{"compound": "half-Heusler HfRhBi", "method": "N12", "incompressibility [GPa]": 136}